Simulation summary

SrZnSi (space group P63/mmc) / DFT (r2SCAN) / volume: 24 Å³/atom
V$_2$Se (space group P4/nmm) / HSE06+D3(BJ) / volume: 14 Å³/atom
InSc$_2$Te$_2$S$_2$ (space group C2/m) / PET-OMat-S (machine-learned potential) / volume: 28 Å³/atom
TaTi5Rh2 (space group P-4m2) / MACE-MPA-0 (machine-learned potential) / volume: 16 Å³/atom
ordered CuGa$_{0.5}$In$_{1.5}$ (space group P$\bar{4}$m2) / DFT (PBEsol) / volume: 19 Å³/atom
TaScN$_2$O (space group Ima2) / r²SCAN-L / volume: 12 Å³/atom
ordered InSiTe$_{0.5}$S$_{2.5}$ (space group Cm) / HSE06+D3(BJ) / volume: 22 Å³/atom
HgPb$_3$Se$_2$Te$_2$ (space group R$\bar{3}$m) / r²SCAN+rVV10 / volume: 30 Å³/atom
In$_3$Pd$_2$ (space group P$\bar{3}$m1), -1.6% biaxial strain in the (0001) plane / PET-OMat-S (machine-learned potential) / volume: 20 Å³/atom
Cd$_3$STe$_2$ (space group Imm2), -1% biaxial strain in the (001) plane / AM05 / volume: 31 Å³/atom
MgIr3 (space group Imm2), at 3 GPa / DFT (LDA) / volume: 14 Å³/atom
Ga$_2$ZnMgSr (space group I$\bar{4}$m2), at 1 GPa / DFT (r2SCAN) / volume: 21 Å³/atom
Mo$_3$Nb$_2$ (space group R$\bar{3}$m), at 2 GPa / TM / volume: 16 Å³/atom
ordered In$_{0.6}$Al$_{0.4}$Sb$_{0.4}$As$_{0.6}$ (space group R3m) / PET-MAD-S 1.6 (machine-learned potential) / volume: 29 Å³/atom
ThAgLiCs$_2$O$_4$ (space group Cm) / DFT (PBEsol) / volume: 19 Å³/atom
GeSb2S4 (space group R-3m), -2% biaxial strain in the (0001) plane / rVV10 / volume: 23 Å³/atom